Calculated properties

We ran TM on cubic strontium molybdenum aluminum oxide (Sr2MoAlO6) in Fm-3m and found that its DOS near EF (about ±0.4 eV) is 0.307 states/eV per atom, its spin polarisation in the vicinity of the Fermi level is 78.43 % and its largest on-site spin moment is 0.829 μ_B.

We ran r2SCAN+rVV10 on hexagonal intermetallic Nb2Co3Sn(10-10) in P63/mmc (4.3-Å-thick slab) and found that its DOS near EF (about ±0.2 eV) is 0.810 states/eV per atom and its largest on-site spin moment is 1.788 μ_B.

We ran DFT-LDA on monoclinic intermetallic Sr4Cu3AgZn2 in Cm and found that its V/N is 22.8 A^3/atom.

We ran hybrid DFT (HSE06) on hexagonal intermetallic ScTiIr(10-10) in P-62m (3.8-Å-thick slab) and found that its theoretical electronic band gap is 0.00 eV.

We ran mBEEF on the (101) facet of tetragonal rubidium hexachlorotellurate(IV) (Rb2TeCl6) in I4/m (11.8-Å-thick slab) (remark: doubtful: it includes the strain energy of another functional's geometry) and found that its specific surface energy is 0.09 J m⁻².

When the (110) facet of tetragonal strontium lead selenide (SrPbSe2) in P4/mmm (15.4-Å-thick slab) is calculated with DFT (PBEsol), the theoretical electronic band gap is 0.89 eV.

We ran HLE17 on the neutral hydrogen interstitial in tetragonal intermetallic TiAu in P4/mmm (32-atom simulation cell) and found that its DOS near EF (about ±0.4 eV) is 1.330 states/eV per atom.

We ran mBEEF on monoclinic intermetallic Sc2Mn2CoAl in C2/m and found that its net spin moment is 0.79 μB per atom.

We ran DFT (PBEsol) on Co4Pd8Ni3Pt in R3m and found that its V/N is 13.0 A^3/atom.

When substitutional osmium on the iron site (site 1 of 3) in orthorhombic Fe4OF7 in Imm2 (1 of 12 replaced) is calculated with DFT (PBEsol) (remark: doubtful: the moment doesn't fit the electron count, so bands are partly filled on this k-mesh), the cell spin magnetic moment is 2.892 μ_B and the largest on-site spin moment is 3.583 μ_B.

When a neutral gallium-on-iridium antisite in orthorhombic Ti3Ir2CuGaAl2 in Amm2 (27-atom simulation cell) is calculated with DFT-LDA, the DOS near EF (about ±0.4 eV) is 0.579 states/eV per atom.

We ran r2SCAN+SOC on a neutral vacancy on the tungsten sublattice (site 1 of 2) in monoclinic zirconium tungsten nitride (Zr3W3N4) in C2 (30-atom cell, μi = μi(pure element)) (remark: doubtful: it includes the strain energy of another functional's geometry) and found that its energy of formation is 0.45 eV.